Sr2Ag3InAl4 [P-4m2]
functional: r2SCAN
interband ε2 at 3 eV: 11
interband ε2 at 5 eV: 4.1

SrNiIn₃ [No. 107]
functional: r2SCAN
interband ε2 at 3 eV: 11
interband ε2 at 5 eV: 5.4

MnAuZn [No. 189]
functional: r2SCAN
interband ε2 at 3 eV: 8.3
interband ε2 at 5 eV: 6.3

Zr₆CoAs₂ [No. 189]
functional: r2SCAN
interband ε2 at 3 eV: 13
interband ε2 at 5 eV: 11

C16H4AgCl4N8 [I41/a]
functional: r²SCAN+rVV10
interband ε2 at 0.5 eV: 0.13
interband ε2 at 0.75 eV: 3.1
interband ε2 at 1 eV: 2.6
interband ε2 at 1.25 eV: 2.4
interband ε2 at 1.5 eV: 5.3
interband ε2 at 2 eV: 4.3

ScZrFe₄ [No. 216]
functional: r2SCAN
interband ε2 at 0.5 eV: 37
interband ε2 at 0.75 eV: 48
interband ε2 at 1 eV: 57
interband ε2 at 1.25 eV: 31
interband ε2 at 1.5 eV: 30
interband ε2 at 2 eV: 28

Ti2TaSn [Cmcm]
functional: r2SCAN
interband ε2 at 0.5 eV: 67
interband ε2 at 0.75 eV: 46
interband ε2 at 1 eV: 32
interband ε2 at 1.25 eV: 30
interband ε2 at 1.5 eV: 26
interband ε2 at 2 eV: 20

LaNi₂Sn₂ [No. 11]
functional: r2SCAN
interband ε2 at 0.5 eV: 64
interband ε2 at 0.75 eV: 38
interband ε2 at 1 eV: 26
interband ε2 at 1.25 eV: 20
interband ε2 at 1.5 eV: 15
interband ε2 at 2 eV: 12

Ba₂Pt₆CuSi [No. 166]
functional: r2SCAN
interband ε2 at 3 eV: 13
interband ε2 at 5 eV: 5.7

WMnFe₄ [No. 216]
functional: r2SCAN
interband ε2 at 3 eV: 21
interband ε2 at 5 eV: 10

Nb₂NiAu [No. 123]
functional: r2SCAN
interband ε2 at 0.5 eV: 71
interband ε2 at 0.75 eV: 45
interband ε2 at 1 eV: 41
interband ε2 at 1.25 eV: 37
interband ε2 at 1.5 eV: 32
interband ε2 at 2 eV: 17

EuMn₂O₈ [No. 164]
functional: r²SCAN+rVV10
interband ε2 at 3 eV: 6.0
interband ε2 at 5 eV: 4.0

Ni6In2C [P4/mmm]
functional: r2SCAN
interband ε2 at 0.5 eV: 67
interband ε2 at 0.75 eV: 58
interband ε2 at 1 eV: 46
interband ε2 at 1.25 eV: 30
interband ε2 at 1.5 eV: 20
interband ε2 at 2 eV: 13

Ba2RhCuGa6 [R-3m]
functional: r2SCAN
interband ε2 at 0.5 eV: 58
interband ε2 at 0.75 eV: 57
interband ε2 at 1 eV: 30
interband ε2 at 1.25 eV: 26
interband ε2 at 1.5 eV: 25
interband ε2 at 2 eV: 25

MgRhPdGe [F-43m]
functional: r2SCAN
interband ε2 at 3 eV: 9.6
interband ε2 at 5 eV: 7.8

VFeRh2 [P4/mmm]
functional: r2SCAN
interband ε2 at 3 eV: 24
interband ε2 at 5 eV: 7.1